Computed values

hybrid DFT (HSE06) gives CaLa2TiO6 (R-3) a theoretical band gap of 5.0 eV.
hybrid DFT (HSE06) predicts that B2SeS (P-3m1) has a theoretical band gap of 2.6 eV.
DFT (r2SCAN) predicts that TmNiGe3 (#65) (remark: 4f levels left out) has a theoretical band gap of 0.0 eV.
r2SCAN+rVV10 predicts that YMgI5 (#10) has a theoretical band gap of 1.9 eV.
hybrid DFT (HSE06) gives KPb2Cl5 (I4/mcm) a theoretical band gap of 4.7 eV. Experimentally, KPb2Cl5 (monoclinic, P21/c) has a band gap of 4.79 eV.
hybrid DFT (HSE06) gives BaCN2 (barium cyanamide) (#58) a theoretical band gap of 4.8 eV.
hybrid DFT (HSE06) gives BaYCuTe3 (Cmcm) a theoretical band gap of 1.2 eV.
DD-r2SCANH with spin-orbit coupling gives zircon-type bismuth vanadate a theoretical band gap of 4.0 eV.